| Formula | Space group | Functional | net magnetic moment μ [μB per atom] |
|---|---|---|---|
| Pd2I3Cl | Pc | rev-vdW-DF2 | 0.0 |
| tetragonal NaLi2BN2 | #139 | r²SCAN | 0.0 |